With r2SCAN meta-GGA, we obtain for TiVMnFe (space group P4mm) (remark: metallic, and in good metals electrons carry most of the heat) a bulk-to-shear modulus ratio of 1.19, a speed of longitudinal sound waves of 5.37 km s⁻¹, a transverse elastic wave velocity vt of 3.38 km s⁻¹, a Debye velocity of 3.72 km s⁻¹, a Debye characteristic temperature of 467 K and a minimal lattice thermal conductivity (k_min) of 1.2 W/(m·K).
With r2SCAN meta-GGA, we obtain for ScZr5Ga3 (space group P63/mcm, hexagonal) (remark: metallic, and in good metals electrons carry most of the heat) a bulk-to-shear modulus ratio of 1.89, a speed of longitudinal sound waves of 5.26 km s⁻¹, a transverse elastic wave velocity vt of 2.93 km s⁻¹, a Debye velocity of 3.26 km s⁻¹, a Debye characteristic temperature of 358 K and a minimal lattice thermal conductivity (k_min) of 0.84 W/(m·K).
With r2SCAN+rVV10, we obtain for Ta2PdSe4S2 (space group C2/m, monoclinic) (remark: metallic, and in good metals electrons carry most of the heat) a bulk-to-shear modulus ratio of 1.92, a speed of longitudinal sound waves of 3.20 km s⁻¹, a transverse elastic wave velocity vt of 1.77 km s⁻¹, a Debye velocity of 1.98 km s⁻¹, a Debye characteristic temperature of 212 K and a minimal lattice thermal conductivity (k_min) of 0.49 W/(m·K).
With r2SCAN+U, we obtain for vanadium(IV) oxide (space group P4/ncc, tetragonal) a bulk-to-shear modulus ratio of 2.95, a speed of longitudinal sound waves of 7.63 km s⁻¹, a transverse elastic wave velocity vt of 3.68 km s⁻¹, a Debye velocity of 4.14 km s⁻¹, a Debye characteristic temperature of 548 K and a minimal lattice thermal conductivity (k_min) of 1.6 W/(m·K). In the lab, VO2 (P21/c) shows a Debye temperature of 700 K (calorimetric, from heat capacity at 50-100 K, vacuum adiabatic calorimetry).
Calculations on ZrNi4Sb (space group F-43m) with r2SCAN meta-GGA (remark: metallic, and in good metals electrons carry most of the heat) yield a bulk-to-shear modulus ratio of 2.99, a speed of longitudinal sound waves of 5.31 km s⁻¹, a transverse elastic wave velocity vt of 2.55 km s⁻¹, a Debye velocity of 2.87 km s⁻¹, a Debye characteristic temperature of 358 K and a minimal lattice thermal conductivity (k_min) of 1.0 W/(m·K).
With r2SCAN meta-GGA, we obtain for Ni2VSe4 (space group C2/m) (remark: metallic, and in good metals electrons carry most of the heat) a bulk-to-shear modulus ratio of 1.68, a speed of longitudinal sound waves of 4.60 km s⁻¹, a transverse elastic wave velocity vt of 2.65 km s⁻¹, a Debye velocity of 2.94 km s⁻¹, a Debye characteristic temperature of 334 K and a minimal lattice thermal conductivity (k_min) of 0.80 W/(m·K).
Calculations on CsMnP (space group P4/nmm) with r2SCAN+rVV10 yield a bulk-to-shear modulus ratio of 1.16, a speed of longitudinal sound waves of 3.41 km s⁻¹, a transverse elastic wave velocity vt of 2.16 km s⁻¹, a Debye velocity of 2.37 km s⁻¹, a Debye characteristic temperature of 237 K and a minimal lattice thermal conductivity (k_min) of 0.49 W/(m·K).
Calculations on Sr3Ca2Sb3 (space group P63/mcm, hexagonal) with r2SCAN+rVV10 yield a bulk-to-shear modulus ratio of 1.41, a speed of longitudinal sound waves of 4.05 km s⁻¹, a transverse elastic wave velocity vt of 2.44 km s⁻¹, a Debye velocity of 2.70 km s⁻¹, a Debye characteristic temperature of 249 K and a minimal lattice thermal conductivity (k_min) of 0.48 W/(m·K).